Relaxed structures from a DFT study of the reaction Si-N-H* + Ti(NMe2)4 → Si-N-Ti(NMe2)3* + HNMe2 (next cycle's ligand exchange; following N-H* + SiCl4 → N-SiCl3* + HCl and then N-SiCl3* + NH3 → N-SiCl2(NH2)* + HCl and then N-SiCl2(NH2)* + NH3 → N-SiCl(NH2)2* + HCl and then N-SiCl(NH2)2* + NH3 → N-Si(NH2)3* + HCl; the grafted Si is bonded to one NH of the surface) on β-Si3N4(0001) with 6.0 NH2 and 6.0 NH per nm²

They can include metastable forms, forms that only their symmetry keeps from distorting, and reference structures, such as a clean host or a free molecule. Many lattices were held, and may come from another functional. Learned potentials proposed many of the starting structures, and made any amorphous part.

A slab (8 C, 74 H, 76 N, 46 Si and 1 Ti atoms), relaxed in r2SCAN+rVV10 with the first 60 atoms held:
205
Lattice="13.1581 0 0 -6.5791 11.3953 0 0 0 30" pbc="T T F"
H 10.907 0.976 6
H 6.859 1.361 6
H 1.971 1.461 6
H 4.328 4.775 6
H 0.28 5.159 6
H 8.55 5.26 6
H -2.251 8.573 6
H 6.859 8.958 6
H 1.971 9.058 6
H 4.546 1.866 6.36
H -0.657 2.727 6.36
H 9.268 3.005 6.359
H -2.033 5.664 6.36
H 5.922 6.525 6.36
H 2.69 6.803 6.359
H 4.546 9.463 6.36
H -0.657 10.323 6.36
H -3.89 10.602 6.359
N 8.772 0 7.197
Si 10.487 0.212 7.197
Si 7.731 1.378 7.197
Si 1.52 2.207 7.197
N -0.203 2.392 7.197
N 4.609 2.426 7.197
N 8.752 2.779 7.197
N 2.193 3.798 7.197
Si 3.908 4.011 7.197
Si 1.152 5.177 7.197
Si 8.099 6.006 7.197
N -1.97 6.225 7.197
N 6.376 6.19 7.197
N 2.173 6.577 7.197
N -4.386 7.597 7.197
Si -2.672 7.809 7.197
Si 7.731 8.975 7.197
Si 1.52 9.804 7.197
N -0.203 9.989 7.197
N 4.609 10.023 7.197
N -4.406 10.375 7.197
N 4.386 0 8.649
N 10.985 1.02 8.649
N 1.97 1.372 8.649
N 6.782 1.406 8.649
Si 5.059 1.591 8.649
Si -1.152 2.42 8.649
Si 9.251 3.586 8.649
N -2.193 3.798 8.649
N 4.406 4.818 8.649
N 0.203 5.205 8.649
N 8.549 5.171 8.649
Si -1.52 5.39 8.649
Si 5.427 6.218 8.649
Si 2.672 7.384 8.649
N 4.386 7.597 8.649
N -2.173 8.617 8.649
N 1.97 8.969 8.649
N 6.782 9.003 8.649
Si 5.059 9.188 8.649
Si -1.152 10.017 8.649
Si -3.908 11.183 8.649
Si 10.493 0.2 10.105
Si 7.739 1.386 10.1
Si 1.503 2.208 10.102
N -0.222 2.391 10.097
N 4.617 2.414 10.094
N 8.761 2.79 10.092
N 2.192 3.798 10.13
Si 3.914 3.998 10.101
Si 1.16 5.189 10.1
Si 8.086 6.009 10.1
N -1.961 6.211 10.096
N 6.362 6.189 10.094
N 2.183 6.589 10.092
N -4.384 7.598 10.13
Si -2.663 7.798 10.102
Si 7.739 8.988 10.101
Si 1.505 9.801 10.106
N -0.22 9.99 10.092
N 4.62 10.009 10.096
N -4.4 10.391 10.095
N 2.194 11.392 10.128
Si 9.245 3.603 11.548
N 4.383 0.007 11.642
N 10.99 0.997 11.563
N 1.945 1.375 11.557
N 6.798 1.42 11.55
Si 5.081 1.591 11.556
Si -1.165 2.402 11.561
N 4.413 4.798 11.555
N 0.216 5.22 11.556
N 8.537 5.179 11.554
Si -1.504 5.384 11.556
Si 5.417 6.204 11.554
Si 2.67 7.401 11.551
N 4.389 7.596 11.646
N -2.166 8.602 11.556
N 1.939 8.966 11.564
N 6.799 9.013 11.558
Si 5.078 9.183 11.555
Si -1.166 10.014 11.551
Si -3.912 11.202 11.555
N 10.965 3.797 11.653
N -0.16 2.427 12.947
N 4.576 2.457 12.94
N 8.738 2.73 12.926
N 6.426 6.221 12.935
N -2.016 6.25 12.938
N 2.203 6.501 12.931
N -0.168 10.042 12.93
N 4.571 10.05 12.935
N -4.398 10.321 12.936
Si 10.469 0.217 13.032
Si 7.719 1.356 13.02
Si 1.538 2.205 13.023
Si 3.902 4.022 13.02
Si 1.151 5.155 13.012
Si 8.119 6.009 13.016
Si -2.676 7.826 13.019
Si 7.729 8.961 13.019
Si 1.522 9.806 13.035
N 2.196 3.793 13.182
N -4.38 7.597 13.187
N 2.19 11.39 13.167
H 4.178 1.822 13.632
H 9.451 2.783 13.646
H -0.473 3.146 13.602
H -2.432 5.617 13.622
H 2.996 6.392 13.57
H 6.083 6.895 13.62
H -3.643 10.284 13.622
H -0.508 10.729 13.604
H 4.235 9.422 13.663
H 1.895 7.897 14.215
N 6.751 1.29 14.431
N 2.106 1.374 14.424
N 4.328 4.948 14.41
N 0.148 5.094 14.421
N 8.664 5.168 14.432
N -2.22 8.723 14.427
N 1.949 8.896 14.421
N 6.732 8.909 14.436
N 10.954 0.974 14.502
H 11.835 1.469 14.536
H -1.232 8.922 14.532
H 1.784 0.427 14.574
H 6.113 2.04 14.646
H 8.272 4.247 14.585
H 5.299 5.172 14.577
H -0.515 5.846 14.554
H 6.103 9.692 14.568
H 10.251 1.381 15.102
H 7.181 0.853 15.242
H 2.078 1.915 15.279
H 3.823 4.759 15.264
H 0.645 4.875 15.275
H 8.603 5.725 15.275
H -2.623 8.379 15.289
H 7.256 8.724 15.283
H 4.54 0.164 15.872
Si 2.309 9.279 16.047
H 4.192 10.704 16.034
H 4.785 2.639 16.144
H 0.267 10.444 16.327
H 4.604 9.159 16.472
N 3.867 9.852 16.486
N 1.259 10.577 16.481
H 1.404 7.161 16.623
N 2.195 7.749 16.848
H 7.772 2.444 16.86
C 4.341 0.12 16.954
H 3.246 0.186 17.077
H 9.346 1.691 17.182
C 4.602 2.494 17.219
H -1.913 10.542 17.331
H 3.521 2.654 17.385
H 1.394 11.054 17.366
C 8.528 2.277 17.632
N 5.021 1.181 17.665
H 5.139 3.28 17.762
H 2.38 7.709 17.84
H 8.949 3.252 17.929
N 7.954 1.586 18.762
Ti 6.163 1.082 19.192
H 0.26 8.761 19.237
H 1.475 10.033 19.399
H 9.734 0.673 19.452
C 8.923 1.326 19.81
C 0.541 9.653 19.821
N -0.496 10.656 19.779
H -2.111 9.295 19.868
H 3.447 1.841 19.967
H 9.381 2.256 20.183
H -2.502 10.958 20.336
C -1.724 10.189 20.385
N 5.428 2.301 20.494
H 3.68 3.485 20.584
H 8.448 0.825 20.663
C 4.004 2.437 20.697
H 0.741 9.32 20.853
H 7.253 3.043 21.22
H 5.921 4.211 21.256
C 6.179 3.148 21.392
H -1.585 9.921 21.445
H 3.696 2.111 21.705
H 5.98 2.901 22.449

A slab (8 C, 74 H, 76 N, 46 Si and 1 Ti atoms), relaxed in r2SCAN+rVV10 with the first 60 atoms held:
205
Lattice="13.1581 0 0 -6.5791 11.3953 0 0 0 30" pbc="T T F"
H 10.907 0.976 6
H 6.859 1.361 6
H 1.971 1.461 6
H 4.328 4.775 6
H 0.28 5.159 6
H 8.55 5.26 6
H -2.251 8.573 6
H 6.859 8.958 6
H 1.971 9.058 6
H 4.546 1.866 6.36
H -0.657 2.727 6.36
H 9.268 3.005 6.359
H -2.033 5.664 6.36
H 5.922 6.525 6.36
H 2.69 6.803 6.359
H 4.546 9.463 6.36
H -0.657 10.323 6.36
H -3.89 10.602 6.359
N 8.772 0 7.197
Si 10.487 0.212 7.197
Si 7.731 1.378 7.197
Si 1.52 2.207 7.197
N -0.203 2.392 7.197
N 4.609 2.426 7.197
N 8.752 2.779 7.197
N 2.193 3.798 7.197
Si 3.908 4.011 7.197
Si 1.152 5.177 7.197
Si 8.099 6.006 7.197
N -1.97 6.225 7.197
N 6.376 6.19 7.197
N 2.173 6.577 7.197
N -4.386 7.597 7.197
Si -2.672 7.809 7.197
Si 7.731 8.975 7.197
Si 1.52 9.804 7.197
N -0.203 9.989 7.197
N 4.609 10.023 7.197
N -4.406 10.375 7.197
N 4.386 0 8.649
N 10.985 1.02 8.649
N 1.97 1.372 8.649
N 6.782 1.406 8.649
Si 5.059 1.591 8.649
Si -1.152 2.42 8.649
Si 9.251 3.586 8.649
N -2.193 3.798 8.649
N 4.406 4.818 8.649
N 0.203 5.205 8.649
N 8.549 5.171 8.649
Si -1.52 5.39 8.649
Si 5.427 6.218 8.649
Si 2.672 7.384 8.649
N 4.386 7.597 8.649
N -2.173 8.617 8.649
N 1.97 8.969 8.649
N 6.782 9.003 8.649
Si 5.059 9.188 8.649
Si -1.152 10.017 8.649
Si -3.908 11.183 8.649
Si 10.492 0.2 10.103
Si 7.738 1.388 10.101
Si 1.504 2.208 10.102
N -0.22 2.39 10.097
N 4.616 2.415 10.093
N 8.761 2.79 10.092
N 2.193 3.798 10.13
Si 3.914 3.999 10.102
Si 1.16 5.189 10.101
Si 8.086 6.007 10.101
N -1.961 6.211 10.095
N 6.361 6.19 10.095
N 2.183 6.59 10.094
N -4.385 7.598 10.131
Si -2.664 7.797 10.101
Si 7.738 8.988 10.102
Si 1.504 9.802 10.106
N -0.22 9.99 10.092
N 4.618 10.009 10.095
N -4.401 10.39 10.094
N 2.193 11.392 10.128
Si -1.169 10.013 11.548
N 4.38 0.005 11.637
N 10.991 0.998 11.56
N 1.946 1.375 11.558
N 6.792 1.423 11.551
Si 5.075 1.589 11.553
Si -1.162 2.403 11.561
Si 9.248 3.601 11.552
N -2.191 3.795 11.648
N 4.414 4.798 11.557
N 0.217 5.219 11.556
N 8.536 5.176 11.553
Si -1.504 5.382 11.554
Si 5.42 6.204 11.558
Si 2.67 7.401 11.554
N -2.166 8.6 11.554
N 1.939 8.967 11.565
N 6.798 9.018 11.559
Si 5.078 9.183 11.554
Si -3.914 11.201 11.554
N 4.39 7.596 11.651
N -0.16 2.411 12.947
N 4.569 2.45 12.94
N 8.754 2.723 12.93
N -2.015 6.246 12.936
N 6.431 6.22 12.938
N 2.198 6.505 12.936
N -0.17 10.047 12.925
N 4.555 10.05 12.933
N -4.392 10.318 12.938
Si 10.466 0.227 13.023
Si 7.719 1.364 13.014
Si 1.536 2.205 13.023
Si 3.901 4.018 13.019
Si 1.147 5.154 13.016
Si 8.126 6.006 13.018
Si -2.671 7.822 13.017
Si 7.732 8.958 13.02
Si 1.517 9.817 13.029
N 8.766 0 13.166
N 2.195 3.794 13.181
N -4.377 7.597 13.19
H 4.158 1.817 13.627
H 9.512 2.678 13.612
H -0.501 3.088 13.631
H -2.447 5.613 13.611
H 2.984 6.403 13.585
H 6.094 6.905 13.617
H 4.19 9.414 13.639
H -3.623 10.267 13.608
H -0.516 10.717 13.613
H 1.818 7.909 14.208
N 10.877 1.103 14.448
N 6.744 1.308 14.44
N 2.112 1.373 14.423
N 4.341 4.934 14.416
N 0.147 5.098 14.425
N 8.7 5.162 14.411
N -2.207 8.718 14.42
N 1.924 8.905 14.424
N 6.707 8.915 14.411
H 1.81 0.416 14.546
H 8.385 4.21 14.542
H -0.536 5.837 14.536
H -1.221 8.914 14.532
H 6.039 9.674 14.463
H 6.098 2.074 14.581
H 5.322 5.129 14.559
H 11.832 1.352 14.658
H 10.307 0.921 15.264
H 7.308 1.132 15.264
H 2.038 1.896 15.287
H 3.878 4.678 15.278
H 0.655 4.924 15.283
H 8.657 5.691 15.272
H -2.626 8.393 15.282
H 7.179 8.799 15.301
Si 2.424 9.188 16.027
H -4.249 9.999 15.988
H 6.278 6.605 16.108
H 4.513 10.297 16.093
H -6.388 11.31 16.246
H 4.733 8.668 16.279
N 4.083 9.435 16.401
H 0.718 10.779 16.354
N 1.707 10.676 16.547
H 1.156 7.273 16.629
H 7.836 7.1 16.795
N 2.044 7.71 16.832
C 6.902 6.566 17.016
C -4.213 9.963 17.089
H 7.16 5.507 17.192
C -6.223 11.229 17.336
H -3.69 9.045 17.381
H -3.59 10.817 17.407
H 1.892 10.957 17.502
H 0.932 0.727 17.637
H 4.324 6.423 17.663
N -5.532 10.008 17.683
H 2.271 7.609 17.811
H 5.959 11.281 17.826
N 6.246 7.148 18.163
C 5.033 6.442 18.507
H 5.243 5.396 18.784
H 4.399 9.711 18.765
Ti 7.004 8.704 18.98
H 4.542 6.922 19.359
H 8.356 5.994 19.606
H -3.12 6.576 19.555
C 4.53 9.885 19.842
N -4.597 8.056 19.861
H -2.709 9.014 19.938
C 9.056 6.712 20.037
H 4.392 10.963 20.03
H -4.106 10.063 20.246
N 5.826 9.425 20.293
C -3.705 9.056 20.409
H 3.715 9.357 20.365
H 9.187 6.467 21.103
H -3.562 8.923 21.493
C 6.016 9.595 21.713
H 7.003 9.237 22.014
H 5.926 10.653 22.011
H 5.262 9.034 22.288

A slab (6 C, 67 H, 75 N, 46 Si and 1 Ti atoms), relaxed in r2SCAN+rVV10 with the first 60 atoms held:
195
Lattice="13.1581 0 0 -6.5791 11.3953 0 0 0 30" pbc="T T F"
H 10.907 0.976 6
H 6.859 1.361 6
H 1.971 1.461 6
H 4.328 4.775 6
H 0.28 5.159 6
H 8.55 5.26 6
H -2.251 8.573 6
H 6.859 8.958 6
H 1.971 9.058 6
H 4.546 1.866 6.36
H -0.657 2.727 6.36
H 9.268 3.005 6.359
H -2.033 5.664 6.36
H 5.922 6.525 6.36
H 2.69 6.803 6.359
H 4.546 9.463 6.36
H -0.657 10.323 6.36
H -3.89 10.602 6.359
N 8.772 0 7.197
Si 10.487 0.212 7.197
Si 7.731 1.378 7.197
Si 1.52 2.207 7.197
N -0.203 2.392 7.197
N 4.609 2.426 7.197
N 8.752 2.779 7.197
N 2.193 3.798 7.197
Si 3.908 4.011 7.197
Si 1.152 5.177 7.197
Si 8.099 6.006 7.197
N -1.97 6.225 7.197
N 6.376 6.19 7.197
N 2.173 6.577 7.197
N -4.386 7.597 7.197
Si -2.672 7.809 7.197
Si 7.731 8.975 7.197
Si 1.52 9.804 7.197
N -0.203 9.989 7.197
N 4.609 10.023 7.197
N -4.406 10.375 7.197
N 4.386 0 8.649
N 10.985 1.02 8.649
N 1.97 1.372 8.649
N 6.782 1.406 8.649
Si 5.059 1.591 8.649
Si -1.152 2.42 8.649
Si 9.251 3.586 8.649
N -2.193 3.798 8.649
N 4.406 4.818 8.649
N 0.203 5.205 8.649
N 8.549 5.171 8.649
Si -1.52 5.39 8.649
Si 5.427 6.218 8.649
Si 2.672 7.384 8.649
N 4.386 7.597 8.649
N -2.173 8.617 8.649
N 1.97 8.969 8.649
N 6.782 9.003 8.649
Si 5.059 9.188 8.649
Si -1.152 10.017 8.649
Si -3.908 11.183 8.649
Si 10.493 0.2 10.103
Si 7.738 1.385 10.101
Si 1.503 2.207 10.102
N -0.222 2.392 10.097
N 4.616 2.413 10.094
N 8.761 2.79 10.093
N 2.191 3.798 10.13
Si 3.913 3.997 10.101
Si 1.16 5.19 10.101
Si 8.086 6.01 10.099
N -1.962 6.212 10.095
N 6.361 6.189 10.093
N 2.182 6.591 10.095
N -4.385 7.599 10.129
Si -2.664 7.799 10.102
Si 7.739 8.989 10.101
Si 1.505 9.8 10.108
N -0.219 9.988 10.094
N 4.618 10.01 10.094
N -4.399 10.39 10.094
N 2.194 11.391 10.129
Si 9.245 3.605 11.547
N 4.384 0.003 11.641
N 10.989 1 11.56
N 1.945 1.374 11.556
N 6.797 1.419 11.552
Si 5.079 1.587 11.554
Si -1.165 2.404 11.561
N 4.411 4.797 11.554
N 0.216 5.222 11.557
N 8.539 5.181 11.552
Si -1.505 5.386 11.556
Si 5.417 6.202 11.554
Si 2.671 7.402 11.555
N 4.39 7.595 11.646
N -2.166 8.6 11.557
N 1.94 8.967 11.569
N 6.798 9.018 11.555
Si 5.078 9.183 11.553
Si -1.165 10.01 11.553
Si -3.912 11.199 11.555
N -2.194 3.798 11.654
N -0.16 2.427 12.948
N 4.573 2.452 12.937
N 8.73 2.736 12.924
N 6.423 6.214 12.936
N -2.017 6.25 12.939
N 2.202 6.506 12.939
N -0.168 10.033 12.935
N 4.554 10.05 12.927
N -4.399 10.32 12.937
Si 10.462 0.221 13.024
Si 7.711 1.364 13.026
Si 1.538 2.205 13.02
Si 3.9 4.015 13.016
Si 1.151 5.158 13.014
Si 8.118 6.01 13.014
Si -2.679 7.826 13.02
Si 7.724 8.962 13.021
Si 1.524 9.811 13.039
N 8.763 0.003 13.169
N 2.194 3.794 13.179
N -4.383 7.597 13.185
H 4.181 1.818 13.634
H -0.47 3.149 13.602
H -2.432 5.615 13.622
H 2.995 6.391 13.577
H 6.094 6.916 13.603
H 4.195 9.421 13.643
H -3.643 10.277 13.621
H -0.512 10.715 13.612
H 9.417 2.827 13.664
H 1.923 7.92 14.251
N 6.756 1.296 14.445
N 2.107 1.372 14.422
N 4.329 4.933 14.41
N 0.146 5.096 14.423
N 8.664 5.171 14.433
N -2.226 8.721 14.429
N 1.972 8.923 14.438
N 6.708 8.886 14.4
H 1.796 0.418 14.548
N 10.965 0.962 14.501
H 11.858 1.44 14.505
H -0.517 5.852 14.54
H -1.238 8.911 14.545
H 5.966 9.559 14.526
H 8.24 4.27 14.613
H 5.302 5.165 14.551
H 6.103 2.03 14.672
H 10.278 1.434 15.072
H 7.191 0.848 15.247
H 2.031 1.902 15.281
H 3.862 4.693 15.274
H 0.66 4.92 15.277
H 8.634 5.747 15.266
H -2.65 8.393 15.288
H 7.099 8.596 15.285
H 4.184 10.747 15.846
H 6.339 6.514 15.945
Si 2.373 9.317 16.053
H 6.734 11.007 16.185
N 3.95 9.899 16.382
H 0.278 10.372 16.433
N 1.266 10.578 16.533
H 4.734 6.923 16.576
H 1.392 7.291 16.801
H 0.069 1.204 16.947
C 5.782 6.777 16.859
H 8.331 7.63 16.883
N 2.258 7.805 16.897
C 0.377 0.158 17.112
H 1.472 0.144 17.245
H 1.424 10.985 17.446
H 5.842 5.908 17.537
N 6.326 7.967 17.481
C 7.729 7.829 17.791
Ti 5.184 9.471 17.803
H 2.554 7.8 17.865
N 6.274 10.961 18.244
H -5.046 8.738 18.259
H 7.91 6.983 18.475
H 3.23 10.857 19.177
H -0.369 1.31 19.433
N 4.185 8.994 19.36
C -0.054 0.255 19.483
H 1.019 0.251 19.735
H 2.165 9.545 19.728
H 4.976 7.117 19.819
C 3.189 9.953 19.795
H 3.243 7.285 20.182
C 4.214 7.81 20.183
H 5.984 11.168 20.301
H 3.354 10.258 20.84
H 4.441 8.053 21.233

A slab (6 C, 67 H, 75 N, 46 Si and 1 Ti atoms), relaxed in r2SCAN+rVV10 with the first 60 atoms held:
195
Lattice="13.1581 0 0 -6.5791 11.3953 0 0 0 30" pbc="T T F"
H 10.907 0.976 6
H 6.859 1.361 6
H 1.971 1.461 6
H 4.328 4.775 6
H 0.28 5.159 6
H 8.55 5.26 6
H -2.251 8.573 6
H 6.859 8.958 6
H 1.971 9.058 6
H 4.546 1.866 6.36
H -0.657 2.727 6.36
H 9.268 3.005 6.359
H -2.033 5.664 6.36
H 5.922 6.525 6.36
H 2.69 6.803 6.359
H 4.546 9.463 6.36
H -0.657 10.323 6.36
H -3.89 10.602 6.359
N 8.772 0 7.197
Si 10.487 0.212 7.197
Si 7.731 1.378 7.197
Si 1.52 2.207 7.197
N -0.203 2.392 7.197
N 4.609 2.426 7.197
N 8.752 2.779 7.197
N 2.193 3.798 7.197
Si 3.908 4.011 7.197
Si 1.152 5.177 7.197
Si 8.099 6.006 7.197
N -1.97 6.225 7.197
N 6.376 6.19 7.197
N 2.173 6.577 7.197
N -4.386 7.597 7.197
Si -2.672 7.809 7.197
Si 7.731 8.975 7.197
Si 1.52 9.804 7.197
N -0.203 9.989 7.197
N 4.609 10.023 7.197
N -4.406 10.375 7.197
N 4.386 0 8.649
N 10.985 1.02 8.649
N 1.97 1.372 8.649
N 6.782 1.406 8.649
Si 5.059 1.591 8.649
Si -1.152 2.42 8.649
Si 9.251 3.586 8.649
N -2.193 3.798 8.649
N 4.406 4.818 8.649
N 0.203 5.205 8.649
N 8.549 5.171 8.649
Si -1.52 5.39 8.649
Si 5.427 6.218 8.649
Si 2.672 7.384 8.649
N 4.386 7.597 8.649
N -2.173 8.617 8.649
N 1.97 8.969 8.649
N 6.782 9.003 8.649
Si 5.059 9.188 8.649
Si -1.152 10.017 8.649
Si -3.908 11.183 8.649
Si 10.492 0.2 10.102
Si 7.738 1.386 10.103
Si 1.504 2.207 10.102
N -0.221 2.392 10.097
N 4.618 2.413 10.095
N 8.76 2.79 10.093
N 2.193 3.798 10.131
Si 3.914 3.997 10.101
Si 1.16 5.189 10.101
Si 8.086 6.01 10.099
N -1.962 6.212 10.095
N 6.361 6.189 10.094
N 2.182 6.59 10.094
N -4.386 7.599 10.128
Si -2.665 7.799 10.102
Si 7.738 8.989 10.101
Si 1.505 9.801 10.106
N -0.219 9.988 10.093
N 4.618 10.01 10.094
N -4.399 10.39 10.094
N 2.194 11.392 10.128
Si 9.242 3.605 11.548
N 4.385 0.002 11.642
N 10.988 1.001 11.557
N 1.946 1.372 11.555
N 6.798 1.417 11.555
Si 5.081 1.586 11.556
Si -1.166 2.406 11.559
N 4.411 4.8 11.556
N 0.215 5.218 11.556
N 8.537 5.182 11.552
Si -1.506 5.386 11.556
Si 5.418 6.205 11.555
Si 2.67 7.403 11.554
N 4.389 7.597 11.649
N -2.168 8.6 11.555
N 1.943 8.969 11.564
N 6.797 9.018 11.556
Si 5.077 9.185 11.554
Si -1.164 10.009 11.553
Si -3.911 11.198 11.555
N 10.963 3.798 11.654
N -0.16 2.427 12.946
N 4.572 2.45 12.939
N 8.723 2.738 12.925
N 6.422 6.215 12.94
N -2.014 6.253 12.938
N 2.197 6.504 12.935
N -0.163 10.027 12.932
N 4.557 10.054 12.929
N -4.398 10.32 12.937
Si 10.464 0.226 13.022
Si 7.71 1.362 13.033
Si 1.538 2.202 13.018
Si 3.899 4.014 13.013
Si 1.148 5.153 13.014
Si 8.118 6.01 13.016
Si -2.678 7.827 13.019
Si 7.725 8.962 13.022
Si 1.529 9.812 13.034
N 8.766 0.003 13.172
N 2.194 3.79 13.178
N -4.382 7.598 13.185
H 4.165 1.815 13.627
H -0.47 3.148 13.601
H -2.415 5.618 13.628
H 2.984 6.402 13.58
H 6.098 6.921 13.605
H 4.188 9.426 13.642
H -3.639 10.274 13.619
H -0.515 10.691 13.621
H 9.395 2.851 13.675
H 1.825 7.924 14.255
N 2.11 1.37 14.419
N 4.329 4.926 14.423
N 0.146 5.093 14.423
N 8.663 5.172 14.434
N -2.228 8.723 14.428
N 1.981 8.919 14.426
N 6.709 8.886 14.403
H 1.805 0.414 14.544
N 10.968 0.972 14.496
N 6.768 1.292 14.456
H 11.868 1.436 14.494
H 5.31 5.153 14.525
H 5.972 9.565 14.526
H 8.226 4.28 14.63
H -0.497 5.862 14.558
H -1.239 8.894 14.56
H 6.079 1.989 14.686
H 10.287 1.474 15.048
H 7.141 0.77 15.245
H 2.025 1.898 15.278
H 3.953 4.544 15.283
H 0.653 4.897 15.278
H 8.662 5.754 15.263
H -2.663 8.396 15.282
H 7.113 8.62 15.291
H 4.128 10.791 15.79
H 6.436 6.533 16.039
Si 2.323 9.316 16.055
H 6.656 11.078 16.157
H 2.377 6.968 16.409
H 4.772 7.029 16.365
N 3.888 9.96 16.352
N 1.196 10.518 16.605
H 0.224 10.236 16.666
C 5.742 6.848 16.836
H 0.05 1.279 16.911
N 2.106 7.814 16.894
C 0.319 0.224 17.08
H 1.413 0.171 17.215
H 8.271 7.644 17.182
H 1.449 11.019 17.446
H 5.642 5.997 17.532
N 6.216 8.036 17.512
Ti 5.092 9.567 17.8
H 2.432 7.767 17.852
C 7.565 7.874 18.003
N 6.194 11.058 18.214
H 7.908 8.784 18.5
H 7.638 7.042 18.722
H 3.181 11.018 19.194
H -0.392 1.412 19.398
N 4.107 9.142 19.381
C -0.108 0.349 19.451
H 0.966 0.314 19.698
H 4.875 7.257 19.849
H 2.103 9.73 19.777
C 3.134 10.12 19.821
C 4.138 7.97 20.223
H 3.157 7.466 20.261
H 5.92 11.281 20.272
H 3.323 10.436 20.86
H 4.402 8.226 21.262

A slab (6 C, 67 H, 75 N, 46 Si and 1 Ti atoms), relaxed in r2SCAN+rVV10 with the first 60 atoms held:
195
Lattice="13.1581 0 0 -6.5791 11.3953 0 0 0 30" pbc="T T F"
H 10.907 0.976 6
H 6.859 1.361 6
H 1.971 1.461 6
H 4.328 4.775 6
H 0.28 5.159 6
H 8.55 5.26 6
H -2.251 8.573 6
H 6.859 8.958 6
H 1.971 9.058 6
H 4.546 1.866 6.36
H -0.657 2.727 6.36
H 9.268 3.005 6.359
H -2.033 5.664 6.36
H 5.922 6.525 6.36
H 2.69 6.803 6.359
H 4.546 9.463 6.36
H -0.657 10.323 6.36
H -3.89 10.602 6.359
N 8.772 0 7.197
Si 10.487 0.212 7.197
Si 7.731 1.378 7.197
Si 1.52 2.207 7.197
N -0.203 2.392 7.197
N 4.609 2.426 7.197
N 8.752 2.779 7.197
N 2.193 3.798 7.197
Si 3.908 4.011 7.197
Si 1.152 5.177 7.197
Si 8.099 6.006 7.197
N -1.97 6.225 7.197
N 6.376 6.19 7.197
N 2.173 6.577 7.197
N -4.386 7.597 7.197
Si -2.672 7.809 7.197
Si 7.731 8.975 7.197
Si 1.52 9.804 7.197
N -0.203 9.989 7.197
N 4.609 10.023 7.197
N -4.406 10.375 7.197
N 4.386 0 8.649
N 10.985 1.02 8.649
N 1.97 1.372 8.649
N 6.782 1.406 8.649
Si 5.059 1.591 8.649
Si -1.152 2.42 8.649
Si 9.251 3.586 8.649
N -2.193 3.798 8.649
N 4.406 4.818 8.649
N 0.203 5.205 8.649
N 8.549 5.171 8.649
Si -1.52 5.39 8.649
Si 5.427 6.218 8.649
Si 2.672 7.384 8.649
N 4.386 7.597 8.649
N -2.173 8.617 8.649
N 1.97 8.969 8.649
N 6.782 9.003 8.649
Si 5.059 9.188 8.649
Si -1.152 10.017 8.649
Si -3.908 11.183 8.649
Si 10.492 0.2 10.1
Si 7.738 1.385 10.103
Si 1.505 2.207 10.102
N -0.22 2.393 10.095
N 4.618 2.412 10.096
N 8.758 2.79 10.092
N 2.193 3.798 10.131
Si 3.915 3.997 10.101
Si 1.16 5.189 10.101
Si 8.086 6.011 10.099
N -1.962 6.212 10.095
N 6.36 6.19 10.095
N 2.184 6.59 10.095
N -4.386 7.599 10.128
Si -2.665 7.799 10.102
Si 7.738 8.989 10.102
Si 1.506 9.801 10.106
N -0.219 9.987 10.094
N 4.619 10.01 10.096
N -4.399 10.389 10.094
N 2.193 11.392 10.129
Si 9.24 3.605 11.547
N 4.385 -0.001 11.645
N 10.986 1.006 11.551
N 1.948 1.371 11.556
N 6.797 1.413 11.555
Si 5.08 1.583 11.556
Si -1.167 2.409 11.555
N 4.412 4.801 11.556
N 0.215 5.22 11.555
N 8.537 5.182 11.551
Si -1.506 5.386 11.555
Si 5.419 6.207 11.557
Si 2.672 7.402 11.555
N -2.167 8.599 11.556
N 1.947 8.969 11.564
N 6.797 9.016 11.557
Si 5.078 9.19 11.56
Si -1.163 10.006 11.554
Si -3.912 11.196 11.557
N 10.961 3.799 11.652
N 4.39 7.6 11.655
N -0.157 2.435 12.937
N 4.57 2.447 12.938
N 8.72 2.738 12.923
N 6.422 6.211 12.942
N -2.016 6.251 12.938
N 2.197 6.503 12.936
N -0.159 10.024 12.934
N 4.567 10.071 12.933
N -4.403 10.319 12.939
Si 10.466 0.241 13.021
Si 7.71 1.36 13.032
Si 1.537 2.201 13.019
Si 3.899 4.012 13.011
Si 1.149 5.152 13.012
Si 8.118 6.007 13.015
Si -2.681 7.825 13.019
Si 7.722 8.96 13.025
Si 1.534 9.809 13.033
N 8.768 0.003 13.18
N 2.195 3.79 13.177
N -4.383 7.595 13.183
H 4.165 1.814 13.628
H -0.466 3.158 13.591
H -2.429 5.615 13.621
H 2.986 6.397 13.579
H 6.099 6.913 13.612
H -3.65 10.283 13.627
H -0.508 10.697 13.617
H 9.41 2.83 13.66
H 4.219 9.449 13.661
H 1.844 7.918 14.276
N 2.095 1.369 14.427
N 4.332 4.92 14.421
N 0.144 5.089 14.419
N 8.673 5.169 14.43
N -2.225 8.721 14.427
N 1.989 8.916 14.431
N 6.709 8.872 14.411
N 10.958 1.046 14.462
N 6.76 1.289 14.453
H 11.858 1.507 14.472
H 5.316 5.139 14.523
H -0.515 5.847 14.545
H -1.235 8.897 14.543
H 1.773 0.418 14.553
H 8.245 4.272 14.621
H 5.995 9.57 14.562
H 6.078 1.994 14.68
H 10.277 1.51 15.044
H 7.134 0.784 15.25
H 1.998 1.898 15.284
H 3.956 4.537 15.28
H 0.645 4.892 15.276
H 8.663 5.747 15.262
H -2.651 8.394 15.284
H 7.129 8.59 15.287
H 4.13 10.982 15.805
H 4.911 6.991 16.003
Si 2.369 9.379 16.033
H 6.576 6.458 16.197
H 6.57 10.918 16.188
N 3.861 10.132 16.307
H 0.124 10.091 16.468
H 2.858 7.081 16.566
N 1.083 10.376 16.618
C 5.665 6.748 16.752
H 0.076 1.077 17.024
N 2.595 7.948 17.019
C -6.332 11.388 17.142
H 5.335 5.849 17.305
H -5.25 11.243 17.309
H 1.181 10.828 17.516
N 5.913 7.865 17.628
H 1.909 7.753 17.735
H 8.005 7.552 17.783
Ti 4.799 9.43 17.854
N 6.04 10.844 18.227
C 7.107 7.668 18.419
H 7.039 6.757 19.037
H 7.276 8.517 19.085
H 2.967 11.169 19.175
H -0.374 1.171 19.437
C 12.94 0.08 19.483
N 3.901 9.329 19.545
H 1.876 9.913 19.816
H -5.739 11.318 19.756
C 2.903 10.321 19.866
H 4.636 7.474 20.168
H 5.74 11.067 20.282
H 2.894 7.694 20.437
C 3.874 8.205 20.447
H 3.039 10.717 20.886
H 4.059 8.517 21.488
